Calculated properties

When Ta4Pd3Pt3 (space group Cmmm, no. 65) is calculated with vdW-DF2, the heat of formation is -0.43 eV/atom.
When CdHg3ZnSTe4 (space group Cm, no. 8) is calculated with MACE-MPA-0 (machine-learned potential), the heat of formation is -0.32 eV/atom.
We ran DFT (LDA) on CsGaTe2 (space group C2/c, no. 15) and found that its heat of formation is -0.76 eV/atom.
We ran DFT (r2SCAN) on W3Mo2C5 (space group P-6m2) and found that its heat of formation is -0.23 eV/atom.
When AsCl2Br (space group P1) is calculated with PET-OMat-S+D3(BJ) (machine-learned potential), the heat of formation is -0.87 eV/atom.
We ran DFT (PBEsol) on BaSrAgBi (space group F-43m) and found that its heat of formation is -0.64 eV/atom.
When ordered TiSi0.75Ge0.25 (space group C2/m, no. 12) is calculated with DFT (LDA) (remark: doubtful: it includes the strain energy of another functional's geometry), the heat of formation is -0.61 eV/atom.
When Rb2ZnO2 (space group Ibam, no. 72) is calculated with hybrid DFT (HSE06), the heat of formation is -1.25 eV/atom.
We ran DFT (r2SCAN) on ScGa2AlO6 (space group R-3) and found that its heat of formation is -2.73 eV/atom.
When PtAuZn (space group I4mm, no. 107) is calculated with SCAN, the heat of formation is -0.33 eV/atom.
When Ba2VS2Se2 (space group I4/mmm) is calculated with PET-OMat-S (machine-learned potential), the heat of formation is -1.50 eV/atom.
When Zr3Ti3CoSe2 (space group P-62m, no. 189) is calculated with DFT (PBEsol), the heat of formation is -0.83 eV/atom.
When Li2GeMoN4 (space group I-4, no. 82) is calculated with DFT (PBEsol) (remark: doubtful: two programs disagree under PBEsol), the heat of formation is -0.50 eV/atom.
When Ga3P2As (space group Imm2, no. 44) is calculated with DFT (r2SCAN), the heat of formation is -0.50 eV/atom.
When Ir2Ni4In2BC (space group I4/mmm, no. 139) is calculated with hybrid DFT (HSE06), the heat of formation is -0.16 eV/atom.
We ran PET-OMat-S+D3(BJ) (machine-learned potential) on KNbS2 (space group P63/mmc) and found that its heat of formation is -1.33 eV/atom.
We ran DFT (PBEsol) on Nd2Ni2GeSi (space group P-6m2, no. 187) and found that its heat of formation is -0.69 eV/atom.
When KSrSb (space group F-43m, no. 216) is calculated with DFT (PBEsol), the heat of formation is -0.71 eV/atom.
We ran DFT (r2SCAN) on Ti2VAlN2 (space group Imm2, no. 44) and found that its heat of formation is -1.03 eV/atom.
When MoMn2Si (space group Fm-3m) is calculated with DFT (PBEsol), the heat of formation is -0.36 eV/atom.
When Hf2GaSb3 (space group P-4m2, no. 115) is calculated with SCAN (remark: doubtful: it includes the strain energy of another functional's geometry), the heat of formation is -0.48 eV/atom.
When B3N2P (space group I-4m2, no. 119) is calculated with rev-vdW-DF2 (remark: doubtful: it includes the strain energy of another functional's geometry), the heat of formation is -0.61 eV/atom.
We ran rVV10 on In4SSeTe4 (space group Pm, no. 6) and found that its heat of formation is -0.31 eV/atom.
We ran DFT (PBEsol) on Sc4LiMg (space group P-1, no. 2) and found that its heat of formation is 0.05 eV/atom.
When Ca3MnC4 (space group C2/m, no. 12) is calculated with MACE-MPA-0 (machine-learned potential), the heat of formation is -0.07 eV/atom.
We ran DFT (r2SCAN) on BeZn4S5 (space group I-4m2, no. 119) and found that its heat of formation is -1.02 eV/atom.
When BaPbNb2N2O4 (space group I4mm, no. 107) is calculated with RPA@r²SCAN, the heat of formation is -2.01 eV/atom.
When SbInTe2 (space group R-3m, no. 166) is calculated with DFT (PBEsol), the heat of formation is -0.17 eV/atom.
We ran PET-OMAD-S (machine-learned potential) on SnGeS4 (space group I-4) and found that its heat of formation is -0.33 eV/atom.
When V5RhSi2 (space group P-4m2, no. 115) is calculated with DFT (LDA) (remark: doubtful: it includes the strain energy of another functional's geometry), the heat of formation is -0.60 eV/atom.
When Zr3Ir2CuAl3 (space group P-62m, no. 189) is calculated with MS2 (remark: doubtful: it includes the strain energy of another functional's geometry), the heat of formation is -0.76 eV/atom.
We ran DFT (PBEsol) on BaPbO3 (space group Imma) and found that its heat of formation is -1.78 eV/atom.